At the PET-OMat-S (machine-learned potential) level, Hf5W4 in P-3m1 shows a Hill shear modulus of 42.29 GPa, a Young's modulus (Voigt–Reuss–Hill average) of 115.7 GPa, an elastic modulus C11 of 215.2 GPa, an elastic modulus C12 of 120.0 GPa, an elastic modulus C13 of 106.5 GPa and an elastic modulus C33 of 213.7 GPa.

According to PET-OMat-S (machine-learned potential), Ba3 Hf2 Se7 in I4/mmm, #139 has a Hill shear modulus of 25.21 GPa, a Young's modulus (Voigt–Reuss–Hill average) of 64.90 GPa, an elastic modulus C11 of 101.6 GPa, an elastic modulus C12 of 24.73 GPa, an elastic modulus C13 of 29.20 GPa and an elastic modulus C33 of 88.73 GPa.

At the PET-OMat-S (machine-learned potential) level, RhCoAl2 in P4/mmm (P4/mmm order with 67% unlike pairs) shows a Hill shear modulus of 89.45 GPa, a Young's modulus (Voigt–Reuss–Hill average) of 230.2 GPa, a frequency of the highest optical mode at Γ in the computed cell of 424.1 cm⁻¹, an energy relative to the Fm-3m ordering of -0.681 meV/atom, a Poisson's ratio (Voigt–Reuss–Hill average) of 0.287 and a longitudinal wave speed cL in a polycrystal of 6.496 km s⁻¹.

At the PET-OMAD-S (machine-learned potential) level, Au1 Ta6 V2 in Immm, #71 shows a Hill shear modulus of 47.10 GPa, a Young's modulus (Voigt–Reuss–Hill average) of 130.6 GPa, a Poisson's ratio (Voigt–Reuss–Hill average) of 0.386, a longitudinal wave speed cL in a polycrystal of 4.064 km s⁻¹, a polycrystalline shear wave velocity of 1.751 km s⁻¹ and an elastic Debye temperature θD of 230.8 K.

According to MACE-MPA-0 (machine-learned potential), Lu1 N2 O1 Ta1 in P4mm, #99 (at a pressure of 10 GPa) has a Hill shear modulus of 31.24 GPa, a Young's modulus (Voigt–Reuss–Hill average) of 87.42 GPa, an elastic modulus C11 of 265.3 GPa, an elastic modulus C12 of 97.94 GPa, an elastic modulus C13 of 114.7 GPa and an elastic modulus C33 of 154.3 GPa.

According to MACE-MPA-0 (machine-learned potential), Si2Ge3C in P3m1 has a Hill shear modulus of 32.16 GPa, a Young's modulus (Voigt–Reuss–Hill average) of 86.13 GPa, an elastic modulus C11 of 132.2 GPa, an elastic modulus C12 of 69.67 GPa, an elastic modulus C13 of 58.74 GPa and an elastic modulus C33 of 166.1 GPa.

At the PBEsol level, Ge1 O4 Si1 in I-4, #82 shows a Hill shear modulus of 22.21 GPa, a Young's modulus (Voigt–Reuss–Hill average) of 52.21 GPa, an elastic modulus C11 of 66.48 GPa, an elastic modulus C12 of -14.47 GPa and an elastic modulus C13 of 21.67 GPa.

At the PBEsol level, Ca4CdPb2 in R-3m shows a Hill shear modulus of 23.07 GPa, a Young's modulus (Voigt–Reuss–Hill average) of 56.18 GPa, an elastic modulus C11 of 65.78 GPa, an elastic modulus C12 of 18.87 GPa, an elastic modulus C13 of 15.75 GPa and an elastic modulus C33 of 66.03 GPa.

At the MACE-MPA-0 (machine-learned potential) level, Fe6 Ni2 Pd1 Pt1 in P4mm, #99 shows a Hill shear modulus of 57.58 GPa, a Young's modulus (Voigt–Reuss–Hill average) of 154.3 GPa, an elastic modulus C11 of 259.4 GPa, an elastic modulus C12 of 67.97 GPa, an elastic modulus C13 of 153.0 GPa and an elastic modulus C33 of 184.1 GPa.

At the MACE-MPA-0 (machine-learned potential) level, VIrCoNi in Pmmm shows a Hill shear modulus of 153.8 GPa, a Young's modulus (Voigt–Reuss–Hill average) of 386.3 GPa, a Poisson's ratio (Voigt–Reuss–Hill average) of 0.256, a longitudinal wave speed cL in a polycrystal of 6.198 km s⁻¹, a polycrystalline shear wave velocity of 3.551 km s⁻¹ and an elastic Debye temperature θD of 509.1 K.

According to SevenNet-0 (machine-learned potential), Sc2AsSbO8 in Cmmm has a Hill shear modulus of 91.42 GPa, a Young's modulus (Voigt–Reuss–Hill average) of 233.3 GPa, a Poisson's ratio (Voigt–Reuss–Hill average) of 0.276, a longitudinal wave speed cL in a polycrystal of 7.718 km s⁻¹, a polycrystalline shear wave velocity of 4.293 km s⁻¹ and an elastic Debye temperature θD of 629.4 K.

According to PBEsol, Ag1 Sb3 Sr2 Zn2 in P63/mmc, #194 (at a pressure of 0.5 GPa) has a Hill shear modulus of 18.73 GPa, a Young's modulus (Voigt–Reuss–Hill average) of 49.99 GPa, an elastic modulus C11 of 100.4 GPa, an elastic modulus C12 of 44.79 GPa, an elastic modulus C13 of 29.05 GPa and an elastic modulus C33 of 63.53 GPa.

At the PET-OMAD-S (machine-learned potential) level, Na1 Sc1 Te2 in P63/mmc, #194 shows a Hill shear modulus of 16.76 GPa, a Young's modulus (Voigt–Reuss–Hill average) of 43.33 GPa, an elastic modulus C11 of 67.14 GPa, an elastic modulus C12 of 20.28 GPa, an elastic modulus C13 of 21.37 GPa and an elastic modulus C33 of 54.74 GPa.

According to PET-OMat-S (machine-learned potential), GaTaO4 in Cmmm has a Hill shear modulus of 96.69 GPa, a Young's modulus (Voigt–Reuss–Hill average) of 245.9 GPa, a Poisson's ratio (Voigt–Reuss–Hill average) of 0.272, a longitudinal wave speed cL in a polycrystal of 6.334 km s⁻¹, a polycrystalline shear wave velocity of 3.546 km s⁻¹ and an elastic Debye temperature θD of 523.3 K.

At the SevenNet-0 (machine-learned potential) level, Br2 F4 K2 Zr1 in I4/mmm, #139 shows a Hill shear modulus of 3.96 GPa, a Young's modulus (Voigt–Reuss–Hill average) of 10.91 GPa, a Poisson's ratio (Voigt–Reuss–Hill average) of 0.378, a longitudinal wave speed cL in a polycrystal of 2.636 km s⁻¹, a polycrystalline shear wave velocity of 1.168 km s⁻¹ and an elastic Debye temperature θD of 132.9 K.

According to PBEsol, C1 Fe2 La1 Zn2 in P4/mmm, #123 (remark: doubtful: the cell is unstable against strain in DFT) has a Hill shear modulus of 90.44 GPa, a Young's modulus (Voigt–Reuss–Hill average) of 225.7 GPa, an elastic modulus C11 of 323.0 GPa, an elastic modulus C12 of 98.05 GPa, an elastic modulus C13 of 85.38 GPa and an elastic modulus C33 of 198.8 GPa.